r2SCAN+rVV10 predicts that HfCo2P2 in P-3m1 has a density of states within about 0.2 eV of the Fermi level of 0.759 states/eV per atom.
DFT-HSE06 gives Ta4Pd in I4/m a density of states within about 0.2 eV of the Fermi level of 0.673 states/eV per atom, a shear modulus (Hill average) of 65.03 GPa, a Young's modulus (Hill average) of 176.7 GPa, an elastic constant C11 of 288.1 GPa, an elastic constant C12 of 153.3 GPa and an elastic constant C13 of 177.4 GPa.